Computed values

r2SCAN run on YZr2 (P6/mmm), species: H2 finished: energy given off on taking up H2 = 2.40 eV per molecule, mass that the first step takes up as H2 = 0.74 %